Simulation summary

With PBEsol, we obtain for L12 TiCo3 (space group Pm-3m) (-0.75% biaxial strain in the (001) plane) (remark: doubtful: the cells may be in different spin or electronic states, so their differences needn't come from the stated change; without LO-TO splitting) a highest phonon wavenumber at q = 0 (without LO–TO splitting) of 293 1/cm.